First-principles data

compound & case & method & remark & result \\
\hline
isolated Au⁰–Au⁰ atom pair & lowest-energy state found, separate α and β spatial orbitals & scalar-relativistic r2SCAN & - & number of unpaired electrons (n_α − n_β) at r = 2 Å 0.00; number of unpaired electrons (n_α − n_β) at r = 2.2 Å 0.00; number of unpaired electrons (n_α − n_β) at r = 2.4 Å 0.00 \\
an isolated pair of neutral Mn and Ni atoms & lowest electronic state found, spin-unrestricted & scalar-relativistic MP2 & unlike r2SCAN's & number of unpaired electrons (n_α − n_β) at r = 1.2 Å 1; number of unpaired electrons (n_α − n_β) at r = 1.3 Å 1; number of unpaired electrons (n_α − n_β) at r = 2 Å 7 \\
an isolated pair of neutral Ar and Ti atoms & lowest electronic state found, spin-unrestricted & scalar-relativistic CCSD(T) & unlike r2SCAN's & number of unpaired electrons (n_α − n_β) at r = 2.8 Å 2; number of unpaired electrons (n_α − n_β) at r = 3 Å 2 \\
pair of neutral Ar and Mo atoms in vacuum & lowest-energy state found, separate α and β spatial orbitals & scalar-relativistic LDA & unlike r2SCAN's & number of unpaired electrons (n_α − n_β) at r = 0.3 Å 4; number of unpaired electrons (n_α − n_β) at r = 1.1 Å 2; number of unpaired electrons (n_α − n_β) at r = 1.2 Å 0.00; number of unpaired electrons (n_α − n_β) at r = 2 Å 4 \\